Compound & Symmetry & Case & Method & Remark & Result \\
\hline
underdense amorphous InGaZnO$_{4}$ of density 4.75 g/cm³ & - & O atom (bonded to 2 Ga and 1 Zn; 2.79 Å from the defect) at an O vacancy holding two H (charge 0; as two H on metals; the missing O was bonded to 1 In and 3 Zn; nearest metals Zn at 1.8 Å, In at 1.9 Å, Zn at 2.0 Å, Zn at 3.2 Å and Zn at 3.2 Å) & r²SCAN & not checked against measurements; a learned potential made the glass; includes a lasting rearrangement of the glass; with the core hole its sign may differ & initial-state O 1s binding-energy shift (relative to its element's mean in the defect-free film) 0.38 eV; initial-state O 1s binding-energy shift (relative to the same atom without the defect) 0.27 eV \\
an extra Ag atom in amorphous SiBCN with 8% H & - & charge -1, mean over cells' lowest sites & r²SCAN & the glass is a bond-switching model; the guest binds to a flaw of the glass in some cells & Bader charge of Ag 0.50 e; net spin moment 0.0 μB \\
AlGa$_{3}$P$_{4}$ & P$\bar{4}$3m & Mg incorporated on the Ga sublattice (MgGa), alloy with an ordered atomic arrangement & DD-RSH-CAM + a hydrogenic model with r2SCAN's band mass & this method missed its lab check & transition level above valence band (0/-1) 0.08 eV; transition level below conduction band (0/-1) 2.30 eV \\
4H-SiC & P63mc & S on C's site next to interstitial C, 4H polytype, charge +1, spin 1/2, on the hexagonal site of C, about C1 symmetry, nucleus: C with 1 C at 1.42 Å and 2 Si at 1.73 to 1.97 Å, part of the defect and with the most spin & HSE & - & isotropic ¹³C hyperfine coupling a 38.5 MHz; axial ¹³C hyperfine coupling b (A∥ = a + 2b) 47.9 MHz; net spin on the atom (in its Voronoi cell) 0.525 electrons; net s spin on the atom (in its PAW sphere) 0.014 electrons; net p spin on the atom (in its PAW sphere) 0.264 electrons \\
initially bare Ru(10-10), after adsorbing 6.5 S per nm² & - & 0.92 nm² cell & rev-vdW-DF2//r2SCAN+rVV10 & r2SCAN+rVV10 missed its lab check on level shifts; r2SCAN+rVV10's magnetism here may be an artefact & work function 5.18 eV; change in work function from the unmodified surface 0.17 eV \\
fragmentation of surface-bound AlCp(CH$_{3}$CH(CH$_{2}$)CH$_{3}$)2 into Al(CH$_{3}$CH(CH$_{2}$)CH$_{3}$)2 and cyclopentadienyl adsorbates on the aluminum/ruthenium-terminated (110) facet of RuAl & - & - & rev-vdW-DF2 & this method puts whole depositions too far uphill; an adsorbate's ring lies on the surface, and has nearly left its metal & reaction energy (each species adsorbed separately) -0.26 eV \\
α-Al2O3 & R-3c & C on O's site next to Y on Al's site, charge +1, spin 1/2, about C1 symmetry, nucleus: O with 4 Al at 1.84 to 1.99 Å, 2.49 Å from the atom with the most spin & r2SCAN on HSE06 geometries & a lower, rearranged state exists; in a test radical the isotropic part was over 25% off the all-electron value & isotropic ¹⁷O hyperfine coupling a -25.7 MHz; axial ¹⁷O hyperfine coupling b (A∥ = a + 2b) -10.8 MHz \\
amorphous Ta$_{2}$O$_{5}$ layer between (001)-oriented TiN electrodes with an additional 5.2 oxygen atoms per square nanometre & - & Ta atom (bonded to 6 O at 1.87 to 2.18 Å; bonded to the added O; 3.2 Å into the amorphous Ta2O5 from the electrode's outer plane) at interstitial O (1.8 Å into the amorphous Ta2O5 from the electrode's outer plane) in a stack & PBEsol ΔSCF on r2SCAN geometries & atoms' shifts narrowly missed their lab check; one small model of the interface; includes a wider rearrangement of the stack; without the defect, a final state screened by an electron from the metal, up to 1 eV under the poorly screened one; a final state screened by an electron from the metal, up to 1 eV under the poorly screened one & core-level Ta 4f binding-energy shift (relative to the same atom without the defect) -0.03 eV; initial-state part of the Ta 4f shift (relative to the same atom without the defect) 0.03 eV; final-state (screening) part of the Ta 4f shift (relative to the same atom without the defect) -0.06 eV \\
reaction Co(iPr-amd)2* → Co(CH3CH(CH2)NC(CH3)NCH(CH3)CH3)(iPr-amd)* + H* on Co/Si-terminated CoSi(100) precovered with 2.6 CH3 per nm² & - & 1.56 nm² cell, iPr-amd: N,N'-diisopropylacetamidinate & harmonic transition-state theory on optB88-vdW//rev-vdW-DF2 & the same calculation in rev-vdW-DF2 missed its lab check on clean surfaces' barriers; a bond is so stretched that an adsorbate may be little more than its pieces; may be too fast, as any rise to the separated fragments isn't counted & log10 of the forward rate constant in s⁻¹ (200 °C) 1.2; log10 of the forward rate constant in s⁻¹ (300 °C) 3.3; log10 of the forward rate constant in s⁻¹ (400 °C) 4.8 \\
V_O + H near the interface of amorphous Al$_{2}$O$_{3}$ on single-layer MoS$_{2}$ & - & depth in a-Al$_{2}$O$_{3}$ = 1.5 Å, relative to interface 1 & HSE06+D3(BJ) & one site in one model; shallow levels aren't counted; the passivant doesn't stay bonded at the defect; includes a wider rearrangement of the stack; its depth differs with its charge & stable charge with the Fermi level at the VBM of monolayer MoS2 3 e; stable charge with the Fermi level at the CBM of monolayer MoS2 1 e \\
amorphous In-Zn oxide (In:Zn = 2:1) & - & O atom (bonded to 4 In; 3.51 Å from the defect) at an O vacancy holding two H (charge +2; as one H on metal and a hydroxyl; the missing O was bonded to 4 In; nearest metals In at 1.9 Å, In at 2.4 Å, In at 2.5 Å, In at 2.9 Å and Zn at 3.5 Å) & HSE06 on r2SCAN geometries & such values missed their lab check; a learned potential made the glass; the sign means little, as η is near 1 & quadrupole coupling C_Q of ¹⁷O 2.90 MHz \\
Be-substituted 4H-SiC (P63mc, 2.78% of Si atoms replaced, dopant density 1.3×10²¹ cm⁻³) & - & neutral dopants periodically arranged on hexagonal sites (4 C neighbors, symmetry 3m), undoped lattice constants from r2SCAN, SOC omitted & LAK on r2SCAN geometries & the same calculation in HSE06 missed its lab check; another form is close in energy, and other methods may prefer it & optical effective mass along c (undoped host with as many holes in rigid bands) 1.06 m_e; optical effective mass perpendicular to c (undoped host with as many holes in rigid bands) 1.15 m_e \\